Simulation summary

We ran transition-state theory on ωB97M-V//r²SCAN+rVV10 on the reaction O-Hf(OEt)3* → O-Hf(OH)(OEt)2* + CH2=CH2 (alkene elimination; following O-H* + Hf(OEt)4 → O-Hf(OEt)3* + EtOH; the grafted Hf is bonded to one O and one OH of the surface) on SiO2(101) surface (α-cristobalite) bearing 4.9 OH/nm² as single silanols (A = 1.63 nm² per surface cell) (remark: not checked against measurements) and found that its log10(k/s⁻¹) from an intermediate at 100 °C is -18.2, its log10(k/s⁻¹) from an intermediate at 200 °C is -11.7, its log10(k/s⁻¹) from an intermediate at 300 °C is -7.4 and its log10(k/s⁻¹) from an intermediate at 400 °C is -4.3.
When the reaction Ru(dmbd)(CO)3 → Ru(dmbd)(CO)2* + CO* (dissociative adsorption; dmbd = 2,3-dimethylbutadiene) on Ru(0001), with a quarter layer of O in hcp hollows (2×2) (1.01 nm² cell) is calculated with transition-state theory on RPBE//r²SCAN+rVV10 (remark: r2SCAN+rVV10 missed its lab check on barriers), the log10[k(100 °C)/s⁻¹], starting from the adsorbed state is 5.8, the log10[k(200 °C)/s⁻¹], starting from the adsorbed state is 7.5, the log10[k(300 °C)/s⁻¹], starting from the adsorbed state is 8.6 and the log10[k(400 °C)/s⁻¹], starting from the adsorbed state is 9.4.
We ran transition-state theory on r²SCAN+rVV10 on the reaction O-H* + GaMe3 → O-GaMe2* + CH4 (first ligand exchange) on hydroxylated wurtzite ZnO(0001), OH_br density = 5.6 nm⁻² (br = bridging) (A = 1.08 nm² per surface cell) (remark: this method missed its lab check on barriers; a more strongly bound state lies off this path; the polar slab has an unscreened field) and found that its log10[k(100 °C)/s⁻¹], starting from the adsorbed state is -2.1, its log10[k(200 °C)/s⁻¹], starting from the adsorbed state is 1.0, its log10[k(300 °C)/s⁻¹], starting from the adsorbed state is 3.0 and its log10[k(400 °C)/s⁻¹], starting from the adsorbed state is 4.4.
We ran transition-state theory on ωB97M-V//r²SCAN+rVV10 on the reaction Si-H* + AlMe2(OiPr) → Si-AlMe(OiPr)* + CH4 (ligand exchange on a hydrogen-ended surface) on H-terminated Si0.5Ge0.5(100)-(2×1) with one H per dimer atom (A = 1.22 nm² per surface cell) (remark: not checked against measurements; one random arrangement of the alloy) and found that its log10[k(100 °C)/s⁻¹], starting from the adsorbed state is -7.5, its log10[k(200 °C)/s⁻¹], starting from the adsorbed state is -3.3, its log10[k(300 °C)/s⁻¹], starting from the adsorbed state is -0.5 and its log10[k(400 °C)/s⁻¹], starting from the adsorbed state is 1.5.